r2SCAN predicts that Al3Sc (Pm-3m) (L12 structure, in shear on (110) along [001], other stresses relaxed) (remark: not checked against measurements; approximate; only a few wavevectors were tested) has an ideal strength (true stress, limited by phonon instability) of 14.5 GPa and an engineering shear strain γ at first instability of 22.7 %.
r²SCAN+rVV10 predicts that the reaction Si-O + HBr → Si-Br + H-O of one molecule with one Si-O bond in SiCO glass without hydrogen (carbon content 9 at.%, represented by Si42C10O64) (at one 1.67 Å bond picked for a low product, with the attacked Si bonded to 4 O, and the leaving O to 2 Si at an angle of 133° to the bond) (remark: this method missed its lab check on reaction energies; the glass is a bond-switching model) has a Gibbs free energy of reaction at 25 °C with each gas at 1 bar of -0.47 eV, a Gibbs free energy of reaction at 400 °C with each gas at 1 bar of 0.07 eV and a Gibbs free energy of reaction at 900 °C with each gas at 1 bar of 0.75 eV.
optB88-vdW//rev-vdW-DF2 predicts that the reaction Rh(acac)(cod)* → Rh(cod)* + acac* on Rh(211) precovered with 7.9 O per nm² (1.78 nm² cell, acac: acetylacetonate, cod: 1,5-cyclooctadiene) (remark: the same calculation in rev-vdW-DF2 missed its lab check on clean surfaces' barriers; any barrier to entering the layer is left out; only an estimate, as no saddle converged) has a transition-state energy relative to the gas-phase reactant of -1.51 eV.
RPBE at r²SCAN's lattice predicts that Ga on As's site next to N on As's site in zinc-blende GaAs (F-43m) (charge -2, Cs symmetry, local vibrational mode: the 2nd highest of 3) has a harmonic frequency calculated in the 64-atom host supercell with one k-point of 438 cm⁻¹.